DFT results

According to DFT (r2SCAN), Pt₆Cu₅Au [No. 71] has an avg. Im ε_inter for λ from 800 to 2500 nm of 40.